Calculated properties

Formula, Symmetry, Case, Method, Remark, Result, measured
monoclinic PtPd3P, C2/m, (001)-plane biaxial strain: +1%, PBEsol, -, mean density of states in a window of roughly ±0.2 eV centred on EF 0.438 states/eV per atom; strain energy 2.976 meV atom⁻¹; average of the two in-plane principal stresses (tension taken as positive) 3.360 GPa, -
monoclinic ordered TiTe1.25S0.75, Cm, lattice parameters set to Hf4Te5S3 values, r2SCAN+D3(BJ), -, calculated band gap 0.00 eV, -
chalcopyrite CdGeP2, I-42d, (110)-plane biaxial strain: +2.4%, HSE06, -, calculated band gap 1.50 eV, "unstrained CdGeP2 (chalcopyrite, I-42d): band gap = 1.8 eV (298 K)"
Si7Ge2Sn5, R3m, at 3 GPa, r²SCAN, -, lattice constant a 4.103 angstrom; c lattice constant 70.43 angstrom; mass density 4.538 g cm⁻³; average nearest-neighbor distance ⟨dNN⟩ 2.447 angstrom; shortest bond length from Si to its first coordination sphere 2.318 angstrom; longest Si–neighbour distance in the first coordination sphere 2.561 angstrom, -
cubic SiCl4, I-43m, -, HSE06+D3, -, "calculated direct gap Eg,dir 7.676 eV; hole effective mass (harmonic mean over directions) 2.730 mₑ", -
Ti2Cu3, Cmcm, -, r²SCAN, -, longest Cu–neighbour distance in the first coordination sphere 2.835 angstrom, -
HfS2, R-3m, on the lattice of MoS2, HSE06, -, mean density of states in a window of roughly ±0.2 eV centred on EF 0.171 states/eV per atom; average electron speed at the Fermi level 4.979 10⁵ m/s, -
rhombohedral ordered Mg0.5Zn0.5HfPt2, R-3m, -, OFR2, -, mean density of states in a window of roughly ±0.2 eV centred on EF 0.486 states/eV per atom, -
PbZrN2, R-3m, -, BEEF-vdW, without LO-TO splitting, highest optical phonon frequency at Γ 528 cm-1, -
orthorhombic Ta2OsIr2NiZn2, C222, C222 site ordering, r²SCAN, -, mean density of states in a window of roughly ±0.4 eV centred on EF 0.387 states/eV per atom, -
trigonal Ni2RhAl3, P3m1, -, MACE-MPA-0 (machine-learned potential), -, E_f -0.32 eV per atom, -
monoclinic Ti4Mo3, Cm, (010)-plane biaxial strain: +1%, r²SCAN, -, lattice constant a 10.14 angstrom; lattice constant b 3.149 angstrom; c lattice constant 7.261 angstrom; mass density 6.953 g cm⁻³; average nearest-neighbor distance ⟨dNN⟩ 2.658 angstrom; shortest bond length from Mo to its first coordination sphere 2.586 angstrom, -
CoAu2In2, P3m1, -, OFR2, -, E_f -0.03 eV per atom, -
monoclinic ordered W0.5Mo0.5PAs, Cm, (010)-plane biaxial strain: +1.5%, r²SCAN, -, mean density of states in a window of roughly ±0.2 eV centred on EF 0.157 states/eV per atom; strain energy 7.695 meV atom⁻¹; average of the two in-plane principal stresses (tension taken as positive) 5.204 GPa, -
ZnVO3, C2/c, spins ferromagnetic, r²SCAN, -, mean atomic volume 10.7 Å^3/atom, -
cubic Sr2CdSeO6, Fm-3m, lattice parameters set to Ba2CdSeO6 values, HSE06, -, B0 99 GPa, -